With DFT-PBEsol, we obtain for Cs2WTlF6 (Fm-3m) a density of 6.208 g/cm³, a mean distance to the nearest neighbour of 2.352 Å, a lattice constant a of 9.366 Å and a mean distance from the Cs site to its 12 nearest neighbours of 3.326 Å.
With DFT (LDA), we obtain for Li2AgBi (P4/mmm) (P4/mmm-ordered, unlike-pair fraction 33%) a density of 7.641 g/cm³ and a mean distance to the nearest neighbour of 2.799 Å.
With DFT (r2SCAN), we obtain for C2GeSi (C2/m) a density of 4.308 g/cm³, a mean distance to the nearest neighbour of 1.773 Å, a lattice constant a of 5.060 Å, a lattice constant b of 6.282 Å, a lattice constant c of 6.178 Å and a β of the conventional cell of 101.6 °.
Calculations on LiAlTi2O6 (Pmm2) with DFT-PBE yield a density of 2.809 g/cm³, a mean distance to the nearest neighbour of 1.802 Å, a lattice constant a of 3.217 Å, a lattice constant b of 8.345 Å, a lattice constant c of 4.969 Å and a mean distance from the Ti site to its 5 nearest neighbours of 2.124 Å.
Calculations on NaBiTeSe (P3m1) (P3m1-ordered, unlike-pair fraction 17%) with DFT-PBE yield a density of 4.753 g/cm³, a mean distance to the nearest neighbour of 2.875 Å, a lattice constant a of 5.186 Å and a lattice constant c of 26.31 Å.
Calculations on Cu6MgO4 (P6_3mc) with DFT-PBE yield a density of 6.109 g/cm³, a mean distance to the nearest neighbour of 1.997 Å, a lattice constant a of 7.031 Å, a lattice constant c of 5.962 Å and a mean distance from the Cu site to its first shell of neighbours of 2.131 Å.
Calculations on NbWO5 (I4mm) with DFT-PBE yield a density of 4.539 g/cm³, a mean distance to the nearest neighbour of 1.881 Å, a lattice constant a of 5.272 Å, a lattice constant c of 9.392 Å and a mean distance from the Nb site to its 5 nearest neighbours of 1.946 Å.
Calculations on SnCdGe2N4 (Cm) with DFT-PBEsol yield a density of 6.654 g/cm³, a mean distance to the nearest neighbour of 1.929 Å, a lattice constant a of 8.846 Å, a lattice constant b of 5.665 Å, a lattice constant c of 5.163 Å and a β of the conventional cell of 123.5 °.
With DFT-PBE, we obtain for VNbO4 (P-42_1m) (collinear AFM, moments changing sign from one (100) plane to the next) a density of 5.165 g/cm³ and a mean distance to the nearest neighbour of 1.976 Å.
With DFT-PBEsol, we obtain for RuFe3C4 (R3) a density of 7.517 g/cm³, a mean distance to the nearest neighbour of 1.884 Å, a lattice constant a of 5.875 Å, a lattice constant c of 7.020 Å and a mean distance from the C site to its 13 nearest neighbours of 2.439 Å.
With DFT-PBEsol, we obtain for YGaInN3 (P3m1) a density of 7.224 g/cm³, a mean distance to the nearest neighbour of 2.268 Å, a lattice constant a of 3.279 Å, a lattice constant c of 7.786 Å and a mean distance from the Ga site to its 6 nearest neighbours of 2.216 Å.
With DFT (LDA), we obtain for MgZnTe2 (R3m) a density of 4.820 g/cm³, a mean distance to the nearest neighbour of 2.644 Å, a lattice constant a of 4.361 Å, a lattice constant c of 21.64 Å and a mean distance from the Mg site to its 4 nearest neighbours of 2.731 Å.
With rev-vdW-DF2, we obtain for CrTaS4 (P-6m2) a density of 5.642 g/cm³, a mean distance to the nearest neighbour of 2.390 Å, a lattice constant a of 3.192 Å, a lattice constant c of 12.05 Å and a mean distance from the S site to its 3 nearest neighbours of 2.390 Å.
Calculations on ordered GeZr0.5Ti0.5O3 (Fm-3m) with DFT-PBEsol yield a density of 5.077 g/cm³, a mean distance to the nearest neighbour of 2.108 Å, a lattice constant a of 7.924 Å and a mean distance from the Ge site to its 12 nearest neighbours of 2.802 Å.
Calculations on WMoP3N (Cm) with DFT (r2SCAN) yield a density of 8.046 g/cm³, a mean distance to the nearest neighbour of 2.042 Å, a lattice constant a of 10.98 Å, a lattice constant b of 3.095 Å, a lattice constant c of 4.699 Å and a β of the conventional cell of 91.22 °.
With DFT-PBE, we obtain for Cu3BrI2 (Cc) a density of 5.468 g/cm³, a mean distance to the nearest neighbour of 2.552 Å, a lattice constant a of 7.309 Å, a lattice constant b of 12.64 Å, a lattice constant c of 7.316 Å and a β of the conventional cell of 109.6 °.
Calculations on HfCl3 (P6_3/mcm) with PBE+D3(BJ) yield a density of 4.623 g/cm³, a mean distance to the nearest neighbour of 2.517 Å, a lattice constant a of 6.321 Å, a lattice constant c of 5.914 Å and a mean distance from the Hf site to its 6 nearest neighbours of 2.517 Å.
With DFT-PBEsol, we obtain for PbHf2SiO8 (Imm2) a density of 8.606 g/cm³, a mean distance to the nearest neighbour of 1.917 Å, a lattice constant a of 6.627 Å, a lattice constant b of 6.716 Å, a lattice constant c of 6.245 Å and a mean distance from the Pb site to its 6 nearest neighbours of 2.162 Å.
Calculations on SiS2 (P6_222) with DFT-PBEsol yield a density of 1.960 g/cm³, a mean distance to the nearest neighbour of 2.143 Å, a lattice constant a of 6.263 Å, a lattice constant c of 6.899 Å and a mean distance from the S site to its 2 nearest neighbours of 2.143 Å. Measurements on SiS2 (Ibam) find a density of 2.02 g/cm³ (298 K).
Calculations on HCoO2 (Cmcm) with DFT (LDA) yield a density of 5.235 g/cm³, a mean distance to the nearest neighbour of 1.538 Å, a lattice constant a of 2.809 Å, a lattice constant b of 11.22 Å, a lattice constant c of 3.703 Å and a mean distance from the Co site to its 6 nearest neighbours of 1.878 Å. In experiments on HCoO2 (R-3m), the density is 4.72 g/cm³.
With DFT-PBEsol, we obtain for SbPt7 (Fm-3m) a density of 19.75 g/cm³, a mean distance to the nearest neighbour of 2.806 Å, a lattice constant a of 7.938 Å and a mean distance from the Sb site to its 12 nearest neighbours of 2.806 Å.
With DFT-PBEsol, we obtain for ordered SrZr0.5Ti0.5O3 (Amm2) a density of 5.194 g/cm³, a mean distance to the nearest neighbour of 2.064 Å, a lattice constant a of 7.943 Å, a lattice constant b of 5.719 Å, a lattice constant c of 5.775 Å and a mean distance from the Sr site to its 12 nearest neighbours of 2.859 Å.
With DFT-PBEsol, we obtain for Ge2S3Se (Imm2) a density of 4.467 g/cm³, a mean distance to the nearest neighbour of 2.430 Å, a lattice constant a of 6.841 Å, a lattice constant b of 7.056 Å, a lattice constant c of 9.870 Å and a mean distance from the Ge site to its 6 nearest neighbours of 2.451 Å.
Calculations on HgSiNAs (P3m1) with DFT-PBE yield a density of 6.813 g/cm³, a mean distance to the nearest neighbour of 2.039 Å, a lattice constant a of 3.760 Å, a lattice constant c of 6.323 Å and a mean distance from the As site to its 4 nearest neighbours of 2.484 Å.